Computed values

Crystal  Symmetry  Theory  Minimum distance from Hf to its nearest neighbors [Å]  Longest center-to-vertex distance in the Hf coordination polyhedron [Å]
Hf5NbC6  C2/m  r2SCAN  2.300  2.328